Formula & Symmetry & experimental value & Method & Bulk modulus [GPa] \\
\hline
Y-Ag compound YAg2 & I4/mmm, No. 139 & - & r²SCAN & 83 \\
titanium nickel silicide TiNi4Si & Cmmm, No. 65 & - & r²SCAN & 208 \\
HfFe2Si2 & Pbcm & - & GGA-PBE & 189 \\
Y-Ni-Pb compound Y2Ni2Pb & Cmmm, No. 65 & - & r²SCAN & 82 \\
SiO2 (silica) & Ima2, No. 46 & SiO2 (amorphous, fused quartz): bulk modulus = 36.4 GPa (ultrasonic) & r²SCAN & 29 \\
Np-Co-Al compound NpCo2Al & Fm-3m, No. 225 & - & r²SCAN & 127 \\
Ti5ON4 & I4/m, No. 87 & - & GGA-PBE & 257 \\
Cs2HgFe(CN)6 & Fm-3m, No. 225 & - & r2SCAN+rVV10 & 56 \\